α-cristobalite SiO2(101) with 4.9 single silanols per nm², etch step (*O)2SiF2 + MeOH(g) → (*O)SiF2(OCH3) + *OH (MeOH breaking the Si-O back bond; once the site has reacted with 1 HF), 1.63 nm² cell by r2SCAN+rVV10 => length of the newly formed Si–O bond in the product 1.61 Å, length of the newly formed O–H bond in the product 0.97 Å
(110)-oriented silicon in which every top surface atom carries one H atom, etch step (*Si)(*SiH)2Si(OH) + H2O(g) + NH3(g) → (*Si)(*SiH)Si(OH)2 + *SiH2 + NH3(g) (H2O breaking the Si-Si chain bond, with NH3 as the proton's relay), 1.25 nm² cell by r2SCAN+rVV10 => length of the newly formed Si–O bond in the product 1.66 Å, length of the newly formed Si–H bond in the product 1.48 Å
a-InGaZnO4 with 6.9 OH/nm², reaction O-H* + O-SiH(NMe2)2* → (O)2SiH(NMe2)* + HNMe2 (later ligand exchange; following O-H* + SiH(NMe2)3 → O-SiH(NMe2)2* + HNMe2; the grafted Si is bonded to one O of the surface), 1.16 nm² cell by r2SCAN+rVV10 (remark: may be largely strain; one patch of a glass that a learned potential made) => Si-O bond length of the newly formed bond in the product 1.62 Å
NH2/NH-terminated β-Si3N4(0001) (6.0 NH2/nm², 6.0 NH/nm²), etch step (*N)2(*NH)SiH + H2O(g) → (*N)2SiH(OH)···*NH2 (H2O adding across the Si-N back bond (to *NH)), 1.50 nm² cell by r2SCAN+rVV10 => length of the newly formed Si–O bond in the product 1.74 Å, length of the newly formed N–H bond in the product 1.03 Å